Compound	Case	Theory	net atomic charge of yttrium in the Hirshfeld scheme [e]	Hirshfeld charge per Cl atom [e]	Hirshfeld spin on Y	Hirshfeld ρ_s per Cl atom
gaseous YPhCl2⁺	doublet, rearranged, cation of: dichloro(phenyl)yttrium	ωB97X-D3(BJ)	0.81	-0.23	0.02	0.00